AM05 gives tetragonal CaIrSn [P4/nmm, no. 129] (at 1.5 GPa) a volume of 22.1 Å³ per atom.
PBE0 predicts that tetragonal ordered Cs0.5Rb0.5CaSb [P4mm, no. 99] has a volume of 42.5 Å³ per atom.
r2SCANh gives hexagonal RbZnAs [P63/mmc, no. 194] a volume of 28.3 Å³ per atom.
HSE gives tetragonal Ta2RhNiCu2Al2 [P-4m2, no. 115] a volume of 14.0 Å³ per atom.
MS0 gives trigonal BaLaPd2P2 [P-3m1, no. 164] (at 3 GPa) a volume of 21.9 Å³ per atom.
GGA-PBEsol predicts that orthorhombic ZrTiVO [Immm, no. 71] has a volume of 13.6 Å³ per atom.
HSEsol predicts that tetragonal Ti2ZrVGe2 [P-4m2, no. 115] ((001) in-plane biaxial strain of -0.5%) has a volume of 16.2 Å³ per atom.
SevenNet-l3i5 (machine-learned potential) predicts that orthorhombic ordered Zr0.5Ti0.5MoN2 [Pmmm, no. 47] has a volume of 10.6 Å³ per atom.